crystal, functional, remark, barrier height ΦBn [eV], barrier height ΦBp [eV]
"cubic Nb(110) contact to tetragonal SrWO₄(001), fit 4", r2SCAN+rVV10 with HSE06 band edges, this method failed a lab check: a barrier's change between two metals on one substrate, 1.12, 4.83
Li–ZnSe(110) interface, r2SCAN with HSE06 band edges, this method failed a lab check: a barrier's change between two contacts on one III–V crystal; this method failed a lab check: a barrier's change between two nitrides or other such compounds on Si or Ge, -0.359, 2.65
R-3m HgIn(01-12) on Fm-3m Rb2S(111), r2SCAN+rVV10 with HSE06 band edges, this method failed a lab check: a barrier's change between two metals on one substrate, 1.06, 1.90
trigonal PdTe₂(0001) contact to rhombohedral CaCN₂(011̄2), r2SCAN+rVV10 with HSE06 band edges, this method failed a lab check: a barrier's change between two metals on one substrate, 3.87, 0.981